Calculated properties

With r2SCAN, we obtain for ordered Hg₂TiTe₁.₅S₀.₅ (P-3m1, No. 164) a ΔH_f of -0.57 eV/atom.